Computed values

## Mg3HgZn3S7 (R3m)
GGA-PBEsol results
directionally averaged hole effective mass (harmonic mean): 0.508 m_0

## MgLi2SiTe4 (I-42m)
r2SCAN meta-GGA results
directionally averaged hole effective mass (harmonic mean): 0.989 m_0
polycrystalline shear modulus in the Voigt-Reuss-Hill approximation: 12.29 GPa
aggregate Young's modulus Y (VRH): 32.32 GPa
single-crystal elastic constant C11: 43.25 GPa
single-crystal elastic constant C12: 28.13 GPa